elementary step HCpEt* → CpEt* + H* on the (100) surface of rhodium, EtCpH: 1-ethylcyclopentadiene; harmonic transition-state theory on r²SCAN+rVV10//rev-vdW-DF2 (remark: the same calculation in rev-vdW-DF2 missed its lab check on barriers); log10(k_1/s⁻¹), forward step, T = 200 °C 13.0; log10(k_1/s⁻¹), forward step, T = 300 °C 13.1; log10(k_1/s⁻¹), forward step, T = 400 °C 13.1; log10 of the reverse reaction rate per site in s⁻¹ at unit coverages and 300 °C 3.8; log10 of the probability of reaction per surface impingement from the gas at 300 °C 0.0